| formula | symmetry | method | result |
|---|---|---|---|
| hexagonal Zr5Sn3P | P6_3/mcm, No. 193 | r2SCAN | ε″ (interband, 0.5 eV) 36; ε″ (interband, 0.75 eV) 30; ε″ (interband, 1 eV) 30; ε″ (interband, 1.25 eV) 21; ε″ (interband, 1.5 eV) 21; ε″ (interband, 2 eV) 22 |
| orthorhombic Y3Pt2Si3 | Cmcm, No. 63 | r2SCAN | resistivity × MFP, worst axis 57.2 ×10⁻¹⁶ Ω m² |
| cubic Tl4Pa3NbO12 | Im-3m, No. 229 | r2SCAN | electron band mass 2.90 m₀ |
| tetragonal BaCu4Al8 | I4/mmm, No. 139 | r2SCAN | volume 16.0 Å3/atom |
| triclinic Sr5FeMo4O15 | P1, No. 1 | r2SCAN | T_CW -185 K |
| tetragonal Ca2RhPd3Ge4 | P-4m2, No. 115 | r2SCAN | avg. Bader charge (Ca) 1.43 e; avg. Bader charge (Rh) -0.58 e; avg. Bader charge (Pd) -0.78 e; avg. Bader charge (Ge) 0.01 e |
| orthorhombic RbOH·H2O | Cmc2_1, No. 36 | r2SCAN | C44 8.7 GPa; C55 6.2 GPa; C66 22.2 GPa |
| orthorhombic YPtGeSi | Cmcm, No. 63 | r2SCAN | ε_1 at 633 nm 1.2; ε_2 at 633 nm 15 |